First-principles data

compound; system; method; remark; ε(+2/+1) − E_VBM (orthorhombic Hf₀.₅Zr₀.₅O₂) [eV]; ε(+1/0) − E_VBM (orthorhombic Hf₀.₅Zr₀.₅O₂) [eV]
O vacancy near the o-Hf₀.₅Zr₀.₅O₂(100)/a-SiO₂ interface; 5.7 Å into the a-SiO₂ from interface 1; HSE06; "one site in one model; a metastable level; includes a wider rearrangement of the stack; this method missed its lab check"; 3.38; 3.00